DFT results

Mo (molybdenum) [Im$\bar{3}$m], ordered alloy with Zr substituting for 1 of 16 Mo atoms, charge-neutral Mo$_{15}$Zr cell with Pm-3m symmetry, uniaxial tensile loading along [100], all other stress components relaxed to zero
functional: r2SCAN
transverse strain (along [010], at 12.5% tensile strain): -3.2 %
transverse strain (along [010], at 15% tensile strain): -4.1 %
transverse strain (along [010], at 17.5% tensile strain): -5.0 %

Si (silicon) [Fd$\bar{3}$m], ordered alloy with S substituting for 1 of 16 Si atoms, cell formula Si$_{15}$S, SG R3m, charge 0, tensile axis [111], other σ$_{ij}$ = 0
functional: r2SCAN
remark: the cell distorts with no load, and only one orientation of that was followed; a metastable form, as the cell has a lower one with no load
transverse strain (along [1-10], at 15% tensile strain): -2.0 %
transverse strain (along [1-10], at 16.5% tensile strain): -2.0 %
transverse strain (along [1-10], at 17.5% tensile strain): -2.1 %
transverse strain (along [1-10], at 18.8% tensile strain): -2.0 %
transverse strain (along [1-10], at 20% tensile strain): -2.0 %

Mo5Si3 [I4/mcm], W5Si3-type structure, in tension along [100], other stresses relaxed
functional: r2SCAN
transverse strain (along [010], at 15% tensile strain): -4.3 %
transverse strain (along [010], at 17.5% tensile strain): -5.0 %
transverse strain (along [010], at 20% tensile strain): -5.7 %
transverse strain (along [010], at 22.5% tensile strain): -6.4 %

WC (tungsten carbide) [P$\bar{6}$m2], structure type WC, [0001] tensile test at a constant 8 GPa confining pressure, otherwise relaxed, stress and strain zeroed after hydrostatic loading
functional: r2SCAN
transverse strain (along [2-1-10], at 1% tensile strain): -0.2 %
transverse strain (along [2-1-10], at 2.5% tensile strain): -0.5 %
transverse strain (along [2-1-10], at 5% tensile strain): -0.8 %
transverse strain (along [2-1-10], at 7.5% tensile strain): -1.2 %
transverse strain (along [2-1-10], at 10% tensile strain): -1.6 %
transverse strain (along [2-1-10], at 12.5% tensile strain): -1.9 %

PtAl$_2$ (platinum dialuminide) [Fm$\bar{3}$m], fluorite lattice, [111] tensile loading under constant 4 GPa hydrostatic confinement, all other strains free to relax, stress and strain as increments from the hydrostatic preload
functional: r2SCAN
remark: past the first instability in r2SCAN
transverse strain (along [1-10], at 30% tensile strain): -9.0 %
transverse strain (along [1-10], at 32.5% tensile strain): -9.3 %
transverse strain (along [1-10], at 33.8% tensile strain): -9.5 %
transverse strain (along [1-10], at 35% tensile strain): -9.6 %
transverse strain (along [1-10], at 36.2% tensile strain): -9.8 %
transverse strain (along [1-10], at 37.5% tensile strain): -10.3 %

W$_5$Si$_3$ (pentatungsten trisilicide) [I4/mcm], W$_5$Si$_3$ structure, under uniaxial tensile stress along [001]
functional: r2SCAN
remark: past the first instability in r2SCAN
transverse strain (perpendicular to the load and to [100], at 22.5% tensile strain): -4.4 %
transverse strain (perpendicular to the load and to [100], at 25% tensile strain): -4.7 %
transverse strain (perpendicular to the load and to [100], at 27.5% tensile strain): -5.0 %
transverse strain (perpendicular to the load and to [100], at 30% tensile strain): -5.3 %
transverse strain (perpendicular to the load and to [100], at 32.5% tensile strain): -5.6 %
transverse strain (perpendicular to the load and to [100], at 35% tensile strain): -5.8 %

ZrAl$_3$ (zirconium trialuminide) [I4/mmm], DO₂₃, stretched along [100] with transverse and shear stresses relaxed
functional: r2SCAN
transverse strain (perpendicular to the load and to [010], at 1% tensile strain): -0.1 %
transverse strain (perpendicular to the load and to [010], at 2.5% tensile strain): -0.3 %
transverse strain (perpendicular to the load and to [010], at 5% tensile strain): -0.6 %
transverse strain (perpendicular to the load and to [010], at 7.5% tensile strain): -0.8 %
transverse strain (perpendicular to the load and to [010], at 10% tensile strain): -1.0 %

BAs (boron arsenide) [F$\bar{4}$3m], relaxed [100] tensile loading at a fixed hydrostatic pressure of 4 GPa, with the pressurized crystal as the stress and strain reference
functional: r2SCAN
transverse strain (perpendicular to the load and to [010], at 30% tensile strain): -1.8 %
transverse strain (perpendicular to the load and to [010], at 32.5% tensile strain): -2.1 %
transverse strain (perpendicular to the load and to [010], at 35% tensile strain): -2.4 %
transverse strain (perpendicular to the load and to [010], at 37.5% tensile strain): -3.1 %

CoAl [Pm-3m], in tension along [110], other stresses relaxed
functional: r2SCAN
remark: run without spin, though a magnetic state lies lower at the highest stress; past the first instability in r2SCAN
transverse strain (along [001], at 12.5% tensile strain): -2.4 %
transverse strain (along [001], at 15% tensile strain): -2.7 %
transverse strain (along [001], at 17.5% tensile strain): -2.9 %
transverse strain (along [001], at 20% tensile strain): -3.1 %
transverse strain (along [001], at 22.5% tensile strain): -3.2 %
transverse strain (along [001], at 25% tensile strain): -3.4 %

Ag (elemental silver) [Fm$\bar{3}$m], tensile axis ∥ [111], all other σ$_{ij}$ = 0
functional: r2SCAN
remark: past the first instability in r2SCAN
transverse strain (perpendicular to the load and to [1-10], at 22.5% tensile strain): -3.4 %
transverse strain (perpendicular to the load and to [1-10], at 23.8% tensile strain): -3.5 %
transverse strain (perpendicular to the load and to [1-10], at 25% tensile strain): -3.6 %

IrSi [Pnma], MnP-type structure, axes b < a < c, in tension along [100], other stresses relaxed
functional: r2SCAN
transverse strain (along [010], at 1% tensile strain): -0.6 %
transverse strain (along [010], at 2.5% tensile strain): -1.4 %
transverse strain (along [010], at 3.8% tensile strain): -2.1 %
transverse strain (along [010], at 4.4% tensile strain): -2.4 %
transverse strain (along [010], at 5% tensile strain): -2.7 %
transverse strain (along [010], at 5.6% tensile strain): -3.1 %

HfB$_2$ (hafnium diboride) [P6/mmm], AlB$_2$ structure, under uniaxial tensile stress along [2$\bar{1}$$\bar{1}$0]
functional: r2SCAN
remark: past the first instability in r2SCAN
transverse strain (along [0001], at 12.5% tensile strain): -3.0 %
transverse strain (along [0001], at 15% tensile strain): -3.3 %
transverse strain (along [0001], at 17.5% tensile strain): -3.7 %
transverse strain (along [0001], at 20% tensile strain): -4.0 %
transverse strain (along [0001], at 22.5% tensile strain): -4.2 %
transverse strain (along [0001], at 25% tensile strain): -4.5 %